First-principles data

Crystal  Case  Theory  Remark  Change in zero-point energy on reaction to the separated products [eV]
otherwise bare Si(001)-(2×1)  reaction H* + H* → H2(g) (recombinative desorption) at neighbouring atoms of two dimers in one row (Si-H and C-H), 2.36 nm² cell  r²SCAN+rVV10  a state with two lone dangling bonds may have a lower, spin-polarized form  -0.23